Q: What does SevenNet-0 (machine-learned potential) give for tetragonal YFe2GeP in I4mm?
A: The B_0 is 116 GPa.

Q: What does HSE06 hybrid DFT give for a Cu_In center in Cu3Au-type Ni3In (1 in 8)?
A: The density of states N(E) averaged over approximately E_F ± 0.4 eV is 0.362 states/eV per atom, the spin polarization near the Fermi level is -23.64 %, the net magnetic moment of the simulation cell (spin only) is 11.68 μ_B and the maximum spin magnetic moment on a single atom is 0.640 μ_B.

Task: estimate the HSE06 hybrid DFT result for trigonal PbMn2Cl6 in P-31m.
Answer: maximum spin magnetic moment on a single atom 4.627 μ_B

Q: What does PBEsol+SOC give for the cubic NpB12 (001) surface in Fm-3m (3.7 Å film)?
A: The magnetic moment is 0.25 Bohr magnetons per atom.